scalar-relativistic r2SCAN run on an isolated pair of neutral H and Os atoms, lowest electronic state found, positive if the Os end is positive finished: μ(R = 0.07 Å) = 0.00 D, μ(R = 0.1 Å) = 0.02 D, μ(R = 0.125 Å) = 0.02 D, μ(R = 0.15 Å) = 0.07 D, μ(R = 0.2 Å) = 0.09 D, μ(R = 0.25 Å) = 0.12 D
rev-vdW-DF2 run on gaseous AuC10H17N2, the monomer of Au2(C10H17N2)2 (C10H17N2 has SMILES CC1(C)CC2CC(C)(C)[N-]C2=N1), from the crystal with space group Pbca, 4 formula units per primitive cell finished: dipole moment magnitude = 2.66 D
ωB97X-D3(BJ) run on gaseous WCl4 finished: magnitude of the dipole moment = 0.00 D
PBE0-D3(BJ) run on gaseous Cu(hfac)(PEt3), hfac: hexafluoroacetylacetonato finished: total dipole moment = 7.21 D, E(HOMO) = -6.44 eV, calculated energy difference between the LUMO and the HOMO = 4.51 eV, ZPE correction to the electronic energy = 703.0 kJ/mol, standard absolute molar entropy, 298 K = 722 J/(mol K), harmonic wavenumber of the most intense infrared absorption = 1230 cm^-1
scalar-relativistic r2SCAN run on an isolated pair of neutral Nb and Lu atoms, lowest electronic state found, positive if the Lu end is positive finished: μ(R = 0.35 Å) = -2.49 D, μ(R = 0.4 Å) = 0.81 D, μ(R = 0.45 Å) = 3.51 D, μ(R = 0.5 Å) = 1.41 D, μ(R = 0.6 Å) = -0.19 D, μ(R = 0.7 Å) = -0.77 D
ωB97M-V without VV10//ωB97X-D3(BJ) run on gaseous Al(EtCp), name: (ethylcyclopentadienyl)aluminium finished: permanent electric dipole moment = 1.24 D
ωB97M-V without VV10//ωB97X-D3(BJ) run on gaseous Rh(MeCp)(C2H4)2, name: bis(ethylene)(methylcyclopentadienyl)rhodium finished: permanent electric dipole moment = 1.04 D
scalar-relativistic r2SCAN run on isolated neutral Br–Ta atom pair, lowest state identified, negative values mean the tantalum end is negative finished: μ(R = 0.8 Å) = -3.31 D, μ(R = 0.9 Å) = -2.61 D, μ(R = 1 Å) = -1.94 D, μ(R = 1.1 Å) = -1.46 D, μ(R = 1.2 Å) = -1.52 D, μ(R = 1.3 Å) = -0.51 D
scalar-relativistic r2SCAN run on an isolated pair of neutral Zn and Kr atoms, lowest electronic state found, positive if the Kr end is positive finished: μ(R = 3.25 Å) = 0.60 D, μ(R = 3.5 Å) = 0.35 D
ωB97M-V without VV10//ωB97X-D3(BJ) run on gaseous Hf(SiCl3)Cl3, name: trichloro(trichlorosilyl)hafnium finished: permanent electric dipole moment = 2.18 D
scalar-relativistic r2SCAN run on an isolated pair of neutral Fe and Xe atoms, lowest electronic state found, positive if the Xe end is positive finished: μ(R = 1.3 Å) = -0.95 D, μ(R = 1.4 Å) = -1.16 D, μ(R = 1.5 Å) = -1.17 D, μ(R = 1.6 Å) = -1.05 D, μ(R = 1.8 Å) = -0.50 D, μ(R = 2 Å) = 3.91 D
ωB97X-D3(BJ) run on gaseous Pt(acac)2, acac: acetylacetonate finished: magnitude of the dipole moment = 0.00 D
scalar-relativistic r2SCAN run on isolated neutral Li–Ba atom pair, lowest state identified, negative values mean the barium end is negative finished: μ(R = 0.1 Å) = 0.30 D, μ(R = 0.125 Å) = 0.78 D, μ(R = 0.15 Å) = 1.18 D, μ(R = 0.2 Å) = 1.46 D, μ(R = 0.25 Å) = 1.55 D, μ(R = 0.3 Å) = 1.69 D
ωB97M-V without VV10//ωB97X-D3(BJ) run on gaseous ZnEt(CF3), name: ethyl(trifluoromethyl)zinc finished: permanent electric dipole moment = 3.24 D
rev-vdW-DF2 run on gaseous ZnC9H21NO, the monomer of Zn2(C7H16NO)2(Et)2 (C7H16NO has SMILES CN(C)CCC(C)(C)[O-]), from the crystal with space group P21/c, 2 formula units per primitive cell finished: dipole moment magnitude = 3.79 D, lowest harmonic vibrational wavenumber = 34 cm^-1
scalar-relativistic r2SCAN run on isolated neutral Ni–Sr atom pair, lowest state identified, negative values mean the strontium end is negative finished: μ(R = 0.25 Å) = 7.61 D, μ(R = 0.3 Å) = 4.70 D, μ(R = 0.35 Å) = 4.57 D, μ(R = 0.4 Å) = 3.86 D, μ(R = 0.45 Å) = 2.34 D, μ(R = 0.5 Å) = 1.68 D